| crystal | symmetry | system | method | remark | result |
|---|---|---|---|---|---|
| Zr2TaS5Te | Cm | - | r²SCAN+rVV10 | - | formation energy from the elements -1.49 eV/atom |
| Nb3S | Pm-3n | - | PBEsol | - | DOS within ~0.4 eV of EF 0.547 states/eV per atom; G_Hill 81.15 GPa; VRH Young's modulus 212.1 GPa; elastic stiffness coefficient c11 289.7 GPa; elastic stiffness coefficient c12 129.4 GPa; elastic stiffness coefficient c44 81.82 GPa |
| Zr2NbPt9 | P4/mmm | Zn_Pt (site 2 of 4), 1 out of 18 | HSE12s | doubtful: the average over energy may be far from the value at the Fermi level itself, and can even change the other way | DOS within ~0.4 eV of EF 0.611 states/eV per atom |
| (100) Hg3STe2 surface | Imm2 | film thickness 6.7 Å | HSE06 | - | valence band maximum below the vacuum level 5.56 eV |
| Ti2Sn | P6_3/mmc | Co_Sn, 1 out of 12 | r2SCAN | doubtful | substitution energy E_sub 1.02 eV |
| Sr2Pt4CuAl3 | P-4m2 | - | HSE12 | - | DOS within ~0.4 eV of EF 0.355 states/eV per atom |
| (001) ScMoO4F surface | C2/m | film thickness 14.8 Å | MS0 | - | E_vac − E_CBM 4.95 eV |
| Rh4Ni2In2BC | I4/mmm | - | LAK | doubtful: it includes the strain energy of another functional's geometry | formation energy referenced to the P4/mmm phases of Rh2NiInB and Rh2NiInC -3.209 meV/atom |